| Compound | Space group | Theory | B$_{0}$ [GPa] |
|---|---|---|---|
| Sc$_{4}$InN$_{2}$S | P-6m2, hexagonal | GGA-PBEsol | 124 |
| Sr$_{2}$ScSbO$_{6}$ | Fm-3m, cubic | GGA-PBEsol | 156 |
| Al$_{2}$AsSb | R3m, rhombohedral | PET-OMAD-S (machine-learned potential) | 57 |
| V4Cr2N3 | C2 | r²SCAN | 295 |
| Mg$_{4}$CdSSe$_{4}$ | Imm2, orthorhombic | r²SCAN | 52 |
| Au$_{2}$In | Fd-3m, cubic | GGA-PBEsol | 111 |
| Sr$_{2}$Ag$_{2}$MgO$_{2}$Se$_{2}$ | I4/mmm, tetragonal | GGA-PBEsol | 74 |
| BaCu$_{2}$ | P6/mmm, hexagonal | HSEsol | 40 |
| MgCdSi$_{2}$P$_{4}$ | I-4, tetragonal | PET-MAD-S 1.6 (machine-learned potential) | 76 |
| CsTe | Pbam, orthorhombic | GGA-PBEsol | 14 |
| ScInCO | P6$_{3}$mc, hexagonal | MACE-MPA-0 (machine-learned potential) | 110 |
| Cd$_{2}$Zn$_{3}$SSe$_{4}$ | Cm, monoclinic | GGA-PBEsol | 61 |